Crystal; Symmetry; Method; N(EF) [per eV per atom]
tetragonal Zn5AgIr2Mg2; P4/mbm; r2SCAN meta-GGA; 0.22
orthorhombic In2Ti5Si2; Cmce; r2SCAN meta-GGA; 0.75
tetragonal Al2Ga2Pr; I4/mmm; r2SCAN meta-GGA; 0.41
orthorhombic Mg5Sc6Ge; Cmmm; r2SCAN meta-GGA; 0.79
PrNi9In2; P4/mbm; r2SCAN meta-GGA; 0.77
monoclinic BiIn2Au4; C2/c; r2SCAN meta-GGA; 0.35
rhombohedral Pd2NiSc4; R-3m; r2SCAN meta-GGA; 0.70
cubic ZnY3C; Pm-3m; r2SCAN meta-GGA; 0.47